r²SCAN gives strontium replacing lanthanum (Sr_La) (site 2 of 3) in La2O3 in #148 (on 1 of 12 sublattice sites) a substitution energy of 4.06 eV.